## cubic-derived (Fm-3m) ZrO<sub>2</sub> (111) film with 5 layers of metal ions and vacuum on both sides, at +1.5% biaxial strain, bare, held to its symmetry
r2SCAN+rVV10 results
remark: not checked against measurements; keeps its phase only while its symmetry is held
ECN of cation layer 1 from each surface, averaged over the two sides: 6.9
ECN of cation layer 2 from each surface, averaged over the two sides: 7.9
ECN of cation layer 3 from each surface, averaged over the two sides: 8.0

## antipolar Pbca Hf<sub>0.5</sub>Zr<sub>0.5</sub>O<sub>2</sub> (201) slab in vacuum (8 cation layers), indexed on a 10.0 × 5.2 × 5.1 Å cell, Hf and Zr in alternate planes, bare
r2SCAN+rVV10 results
remark: not checked against measurements
ECN of cation layer 1 from each surface, averaged over the two sides: 4.8
ECN of cation layer 2 from each surface, averaged over the two sides: 6.5
ECN of cation layer 3 from each surface, averaged over the two sides: 6.9
ECN of cation layer 4 from each surface, averaged over the two sides: 6.8

## unsupported 6-cation-layer HfO<sub>2</sub> (110) slab cleaved from the tetragonal P42/nmc phase, indexed on a 3.6 × 3.6 × 5.2 Å cell, with 2 HCl taken up on each face per 26 Å² cell
r2SCAN+rVV10 results
remark: not checked against measurements; it may have no barrier to the lower form; only metastable
ECN of cation layer 1 from each surface, averaged over the two sides: 6.4
ECN of cation layer 2 from each surface, averaged over the two sides: 6.9
ECN of cation layer 3 from each surface, averaged over the two sides: 6.7

## (11-20) slab in vacuum with 10 cation layers cleaved from bulk wurtzite AlN (space group P6_3mc), at +2% biaxial strain, bare
r2SCAN+rVV10 results
remark: not checked against measurements
ECN of cation layer 1 from each surface, averaged over the two sides: 3.0
ECN of cation layer 2 from each surface, averaged over the two sides: 4.0
ECN of cation layer 3 from each surface, averaged over the two sides: 4.0
ECN of cation layer 4 from each surface, averaged over the two sides: 4.0
ECN of cation layer 5 from each surface, averaged over the two sides: 4.0

## a free-standing (100) film of 7 cation layers cut from anatase (I41/amd) TiO2, bare
r2SCAN+rVV10 results
remark: not checked against measurements
ECN of cation layer 1 from each surface, averaged over the two sides: 4.5
ECN of cation layer 2 from each surface, averaged over the two sides: 5.7
ECN of cation layer 3 from each surface, averaged over the two sides: 5.9
ECN of cation layer 4 from each surface, averaged over the two sides: 6.0

## (100) slab in vacuum with 8 cation layers cleaved from bulk rock-salt MgO (space group Fm-3m), 2×2 cell, with 1 × (O replaced by 2 Cl) on each face per 35 Å² cell
r2SCAN+rVV10 results
remark: not checked against measurements
ECN of cation layer 1 from each surface, averaged over the two sides: 5.0
ECN of cation layer 2 from each surface, averaged over the two sides: 5.6
ECN of cation layer 3 from each surface, averaged over the two sides: 6.0
ECN of cation layer 4 from each surface, averaged over the two sides: 6.0

## (11-20) slab in vacuum with 11 cation layers cleaved from bulk wurtzite GaN (space group P6_3mc), bare
r2SCAN+rVV10 results
remark: not checked against measurements
ECN of cation layer 1 from each surface, averaged over the two sides: 3.0
ECN of cation layer 2 from each surface, averaged over the two sides: 4.0
ECN of cation layer 3 from each surface, averaged over the two sides: 4.0
ECN of cation layer 4 from each surface, averaged over the two sides: 4.0
ECN of cation layer 5 from each surface, averaged over the two sides: 4.0
ECN of cation layer 6 from each surface, averaged over the two sides: 4.0

## (001)-cut slab of θ-Al<sub>2</sub>O<sub>3</sub> (C2/m) with 3 cationic layers and vacuum on both sides, indexed on a 11.8 × 2.9 × 5.6 Å cell, bare
r2SCAN+rVV10 results
remark: not checked against measurements
effective co-ordination number of cation layer 1, counting inwards from the face whose vacuum level is higher: 3.9
effective co-ordination number of cation layer 2, counting inwards from the face whose vacuum level is higher: 4.8
effective co-ordination number of cation layer 3, counting inwards from the face whose vacuum level is higher: 4.2